Calculated properties

reduced-density amorphous InGaZnO₄ (ρ = 5.24 g cm⁻³), O atom (bonded to 2 In, 1 Ga and 1 Zn; 2.41 Å from the defect) at an O vacancy (charge +2; the missing O was bonded to 2 In and 2 Zn; nearest metals In at 2.0 Å, Zn at 2.2 Å, Zn at 2.3 Å, Ga at 3.4 Å and Ga at 3.8 Å) by r2SCAN (remark: such values missed their lab check; a learned potential made the glass; includes a lasting rearrangement of the glass) → electric quadrupole coupling constant C_Q of the O-17 nucleus 3.55 MHz, η (EFG) 0.66